Computed values

- Ba₃IrZn₂ (space group Pnma): DFT-r2SCAN heat of formation -0.3 eV atom⁻¹
- TaOsSb (space group F4̄3m): DFT-r2SCAN heat of formation -0.3 eV atom⁻¹
- Tl3ErBr6 (space group C2): r2SCAN+rVV10 heat of formation -1.4 eV atom⁻¹
- BaEuInNbO₆ (space group F4̄3m): DFT-r2SCAN heat of formation -2.9 eV atom⁻¹
- C₁₀H₉N₃O₂S (space group P1̄): r2SCAN+rVV10 heat of formation -0.1 eV atom⁻¹
- K3Tl2InO6 (space group C2/m): DFT-r2SCAN heat of formation -1.4 eV atom⁻¹
- AgNi₂VSe₄ (space group P4̄2m): DFT-r2SCAN heat of formation -0.5 eV atom⁻¹
- Y₆SnSi₂ (space group Immm): DFT-r2SCAN heat of formation -0.7 eV atom⁻¹
- ZnCo₃(P₂O₇)₂ (space group P2₁/c): r2SCAN+U heat of formation -2.1 eV atom⁻¹
- HoZnPO (space group R-3m): DFT-r2SCAN heat of formation -2.1 eV atom⁻¹
- Cr₅Ir₆Ga (space group Immm): DFT-r2SCAN heat of formation -0.3 eV atom⁻¹
- LiBa₃TcO₆ (space group C2/c): DFT-r2SCAN heat of formation -2.5 eV atom⁻¹
- MnIrAsO₆ (space group P3̄1c): r2SCAN+U heat of formation -1.4 eV atom⁻¹
- HfTiZn (space group I4mm): DFT-r2SCAN heat of formation -0.2 eV atom⁻¹
- CaAg₂Bi₂ (space group Cmcm): r2SCAN+rVV10 heat of formation -0.3 eV atom⁻¹
- NbFe₂Pt (space group P4/mmm): DFT-r2SCAN heat of formation -0.2 eV atom⁻¹